Calculated properties

a single Mo adatom on Ta(100) by r2SCAN+rVV10 => nearest Ta neighbor distance at the minimum-energy binding site 2.57 Å, adatom height at the lowest-energy site, relative to the outermost atom of the clean surface 1.48 Å, Bader charge at the most stable site -0.78 e, absolute value of the Hirshfeld-projected spin moment on the adatom, most stable site 0.00 μ_B